[B2GP-PLYP-D3(BJ)//ωB97X-D3(BJ)] gas-phase dissociative electron attachment e⁻ + Hf(NMe2)(OEt) → Hf(OEt) + NMe2⁻ (remark: not checked against measurements): E_th (thermochemical, 0 K) = 3.53 eV
[r²SCAN-D4//ωB97X-D3(BJ)] gas-phase dissociative ionization e⁻ + Mg(OMe)2 → Mg(OMe)⁺ + OCH3 + 2 e⁻ (remark: not checked against measurements): E_th (thermochemical, 0 K) = 11.20 eV
[ωB97M-V//ωB97X-D3(BJ)] gas-phase dissociative ionization e⁻ + IrCp(chd) → IrCp + chd⁺ + 2 e⁻, chd: 1,3-cyclohexadiene (remark: not checked against measurements): E_th (thermochemical, 0 K) = 12.68 eV
[ωB97M-V//ωB97X-D3(BJ)] gas-phase dissociative ionization e⁻ + AlCl3(SMe2) → AlCl2(SMe2)⁺ + Cl + 2 e⁻ (remark: not checked against measurements): E_th (thermochemical, 0 K) = 11.24 eV